Calculated properties

Compound & Space group & Case & Functional & Remark & Highest optical phonon frequency at Γ [cm^-1] \\
\hline
Hf1 N3 Sc2 & P$\bar{3}$m1 & - & PBEsol & without LO-TO splitting & 562 \\
Na1 P1 Rb2 & P6$_{3}$/mmc & (0001) plane strained biaxially by -0.75% & HSE06 & without LO-TO splitting & 176 \\
Br6 Mg1 Th1 & C2/m & - & rVV10 & without LO-TO splitting & 239 \\
C2 Ge2 Ti3 V1 & P3m1 & - & PBEsol & without LO-TO splitting & 659 \\